Computed values

DFT (r2SCAN) run on NiCuAl3 (P3m1), Pd substituting for Ni (site 3 of 3), 1 in 9 finished: substitution energy E_sub = -0.2 eV
MACE-MPA-0 (machine-learned potential) run on GeAsSe, indium-for-germanium substitution (site 2 of 2) in a sheet, substitution level 1/8 finished: substitution energy E_sub = -0.3 eV
PBE+D3(BJ) run on SnSi₂O₆ (C2, No. 5), chlorine-for-oxygen substitution (site 2 of 3), substitution level 1/24 (remark: doubtful: it includes the strain energy of another functional's geometry) finished: substitution energy E_sub = 4.4 eV
DFT (LDA) run on CoCdSb₂S₂ (Pm, No. 6), selenium-for-sulfur substitution (next to 2 Cd, 1 Co and 1 Sb), substitution level 1/8 finished: substitution energy E_sub = 0.4 eV